Computed values

When the (11-20) surface of SrMgSeTe [R3m] (8.7 Å film) is calculated with GGA-PBE, the mean distance to the nearest neighbour is 2.747 Å, the distance between the film's outermost nuclei is 7.484 Å and the shortest distance between two atoms is 2.595 Å.
We ran GGA-PBEsol on the (100) surface of ZrTiCoSi2 [I-4m2] (7.5 Å film) and found that its mean distance to the nearest neighbour is 2.442 Å, its distance between the film's outermost nuclei is 6.281 Å and its shortest distance between two atoms is 2.308 Å.